Task: estimate the HSE06-D3(BJ)//r²SCAN+rVV10 result for the reaction O-H* + AlMe3 → O-AlMe2* + CH4 (first ligand exchange) on α-cristobalite SiO2(101) with 2.4 OSiMe3 and 2.4 OH per nm² (1.63 nm² cell).
Answer: lowest unoccupied level of the slab (after the step, with any gaseous product gone, relative to vacuum) -0.73 eV